First-principles data

[HISS] quartz (O₂Si) [P3₂21, #154], fluorine-on-oxygen substitution, net spin 0 μB at charge +1 and 1 μB at charge 0 (remark: one charge is never the lowest (negative U); from an extrapolated curve; such values missed their lab check): structural relaxation energy of the q = 0 state from the atomic positions of the q = +1 state = 4.19 eV
[r2SCAN+rVV10] M-phase (P21/c) HfO₂ (010) film with 6 layers of metal ions and vacuum on both sides, at +1.5% biaxial strain, bare (remark: not checked against measurements): CN_eff (cation layer 1 from the surface, two-face average) = 5.3, CN_eff (cation layer 2 from the surface, two-face average) = 6.5, CN_eff (cation layer 3 from the surface, two-face average) = 6.5
[r2SCAN] La3Pd4Zn4 [Immm], r2SCAN structure, axes a < b < c: ballistic-limit conductance per cross-sectional area, current crossing the (001) plane = 0.319 ×10¹⁵ S/m², ballistic-limit conductance per cross-sectional area, current crossing the (100) plane = 0.499 ×10¹⁵ S/m², ballistic-limit conductance per cross-sectional area, current crossing the (010) plane = 0.395 ×10¹⁵ S/m², ballistic-limit conductance per cross-sectional area, current crossing the (110) plane = 0.495 ×10¹⁵ S/m², ballistic-limit conductance per cross-sectional area, current crossing the (101) plane = 0.493 ×10¹⁵ S/m², ballistic-limit conductance per cross-sectional area, current crossing the (011) plane = 0.381 ×10¹⁵ S/m²
[r2SCAN] an O vacancy near the interface of amorphous SiO2 on amorphous InGaZnO4 (model 2), 5.7 Å into the amorphous SiO2 from interface 2, at a site bonded to 2 Si (remark: one site in one model; shallow levels aren't counted): thermodynamically stable charge state for all Fermi levels in the gap of amorphous InGaZnO₄ = 2 e
[HSE06] c-AsB, aluminum interstitial (remark: a lower state may be missing; a less sure level; this method missed its lab check): E(3+/2+) - E_VBM = 0.53 eV, E_CBM - E(3+/2+) = 1.30 eV, E(2+/+) - E_VBM = 0.95 eV, E_CBM - E(2+/+) = 0.88 eV
[r2SCAN] ClNa [Fm-3m, #225], (210) slab, 16.3 Å slab, relaxed in the 1×1 cell, cut between atomic planes 1.25 Å apart, with Na and Cl outermost on both sides, for the Na atom 2.44 Å below the outermost atom: out-of-plane displacement Δz from the bulk site (positive outward) = 0.11 Å, magnitude of the lateral shift from the unrelaxed bulk position = 0.02 Å, QTAIM atomic charge = 0.88 e, d_min(Na-Cl) = 2.728 Å
[r2SCAN ΔSCF on r2SCAN+rVV10 geometries] a-Al₂O₃ (7.2 OH/nm²), surface Al atom (bonded to 5 O, and to I of the adsorbate; 2.0 Å below the adsorbate-free surface's top heavy atom) beside intact adsorbed HfI4, coverage 0.90 per nm² (remark: its lab check passed, but had no case like this; one small patch, and a learned potential made the glass; the surface is metastable, as it has a lower form; its calibration, in a metal, may not carry over; a bond of the surface opens): Al 2p3/2 XPS binding energy referred to the vacuum level of the surface before adsorption and calibrated to a single measured peak = 79.59 eV
[CCSD(T)//ωB97X-D3(BJ)] the gas-phase dissociative electron attachment e⁻ + SnH3(OiPr) → SnH2(OiPr)⁻ + H (remark: not checked against measurements): 0 K thermochemical limit for the reaction = 0.90 eV